Computed values

When Nb substituting for Ta in Na3TaS4 (I-42m) (1 in 5) is calculated with HSE06, the unit-cell edge length a is 6.197 angstrom, the c is 11.85 angstrom, the mean dopant-site bond length (CN = 4) is 2.273 angstrom and the lattice volume change on a per-atom basis is -0.007 %.

When CoSi2Ti3 (Pnnm, orthorhombic) is calculated with SevenNet-l3i5 (machine-learned potential), the modulus of rigidity (Hill average) is 86.50 GPa, the Young's modulus (Voigt–Reuss–Hill average) is 223.8 GPa, the isotropic Poisson ratio (VRH) is 0.293, the polycrystalline longitudinal sound velocity is 7.688 km/s, the speed of sound (shear waves, polycrystal) is 4.157 km/s and the Debye temperature from elastic wave velocities is 569.0 K.

When the (100) surface of SrMg2AuGa (I4mm) (8.9 Å film) is calculated with GGA-PBEsol, the electronic density of states near the Fermi level (within about 0.2 eV) is 0.679 states/eV per atom.

When MoZr5 (P-1, triclinic) is calculated with GGA-PBEsol, the electronic density of states near the Fermi level (within about 0.4 eV) is 1.314 states/eV per atom.

We ran r2SCAN-L on Sb(S) (site 2 of 2) in SSe (P2_12_12_1, orthorhombic) (1 in 16) and found that its net magnetic moment of the simulation cell (spin only) is 1 Bohr magnetons and its largest local magnetic moment (spin contribution) is 0.278 Bohr magnetons.

We ran GGA-PBEsol on Al3Hf2Ir (P6_3/mmc, hexagonal) and found that its electronic density of states near the Fermi level (within about 0.4 eV) is 0.822 states/eV per atom.

When As3BaGe7P9 (P1, triclinic) is calculated with GGA-PBEsol (remark: doubtful), the directionally averaged hole effective mass (harmonic mean) is 0.421 m_e.

We ran HSE12s on the (110) Fe2MgSc3 surface (P4/mmm, tetragonal) (11.0 Å film) and found that its calculated band gap is 0.00 eV.